Simulation summary

Task: estimate the DFT-PBE result for cadmoselite (CdSe) (uniaxial strain ε = +1% along [0001]) (remark: without LO-TO splitting).
Answer: highest zone-center phonon 172 cm⁻¹